{"formula": "silver-containing Σ = 3 (111)[1-10] symmetrical tilt (coherent twin) boundary in face-centred cubic Cu", "case": "1.51 solute atoms per nm²", "xc": "r2SCAN meta-GGA", "remark": "this method missed its lab check; the solute's site lies off the boundary plane", "segregation energy from its most stable site in bulk Cu (negative if bound) (most stable site) [eV]": 0.00}